Formula & Space group & Case & Method & Remark & Result \\
\hline
Mn1 Rh1 Zr2 & P4/mmm, #123 & (110) slab, film thickness 11.3 Å & HISS & - & computed bandgap 0.00 eV \\
Ge1 La1 Ni1 & P6$_{3}$/mmc, #194 & (11-20) slab, film thickness 6.2 Å & PBEsol & - & density of states within about 0.2 eV of the Fermi energy 1.116 states/eV per atom \\
Ir2 La2 Ni1 Ru1 & C2/m, #12 & - & SevenNet-l3i5 (machine-learned potential) & - & formation enthalpy -0.50 eV/atom \\
trirutile nickel tantalate & - & point defect Bi$_{\mathrm{Ta}}$, on 1 of 8 sublattice sites & HSE06 & doubtful: it includes the strain energy of another functional's geometry & substitution energy E$_{sub}$ 8.27 eV \\
Sc4PdZnGa2 & R-3m & (11-20) surface, 9.3 Å film & r²SCAN & - & avg. NN distance r$_{NN}$ 2.777 Å; film thickness t from the outermost nuclear positions 7.296 Å; closest atom–atom distance 2.643 Å \\
Al4 Co1 Ru3 & I4/mmm, #139 & - & r2SCAN+rVV10 & - & atomic volume 12.7 Å^3/atom \\
Mn1 Mo1 Ta2 & P4/mmm, #123 & point defect Zr$_{\mathrm{Ta}}$, on 1 of 16 sublattice sites & N12 & doubtful: it includes the strain energy of another functional's geometry & substitution energy E$_{sub}$ 0.46 eV \\
Al2 Fe1 Sc1 & P4/mmm, #123 & - & PET-OMat-S (machine-learned potential) & doubtful: it relaxed to a cell whose proportions differ from the given one's by over 8% & B$_{0}$ 102 GPa \\
C1 Ge4 Si1 & I-4m2, #119 & - & HSE06 & - & density of states within about 0.4 eV of the Fermi energy 0.026 states/eV per atom \\
Hf2 Se8 Ti1 Zr1 & P2, #3 & two-dimensional structure, 1 monolayer & SOGGA & doubtful: it includes the strain energy of another functional's geometry & formation enthalpy -1.22 eV/atom \\
Ca1 Cu1 O4 Pt1 & Imma, #74 & point defect F$_{\mathrm{O}}$ (4-fold site), on 1 of 16 sublattice sites & LC-ωPBE & doubtful: the result may have an error that comes from the set-up or the analysis & computed widest gap in the density of states around E$_{F}$ 1.239 eV; computed E$_{LUMO}$ − E$_{HOMO}$ 0.000 eV \\
Fe2 Ge1 & - & film, in (110) orientation,, thickness ≈ 11 Å, Mn substituted for the outermost Fe & BEEF-vdW & - & total magnetic moment per atom 1.37 Bohr magnetons per atom \\
Ru5Pt4 & I4/mmm & Fe substituting for Pt, 1 in 12 & PBEsol & - & substitution energy E$_{sub}$ 0.20 eV \\
magnesium cyanamide & R-3m, #166 & - & HSE06 & - & computed widest gap in the density of states around E$_{F}$ 5.051 eV; computed E$_{LUMO}$ − E$_{HOMO}$ 5.051 eV \\
Co2 In4 Sc5 & Pbam, #55 & (100) slab, film thickness 3.7 Å & HSE06 & - & WF 3.28 eV \\
Cl10 Cs1 Rb3 Tl2 & Pmm2, #25 & - & PBEsol & - & atomic volume 33.9 Å^3/atom \\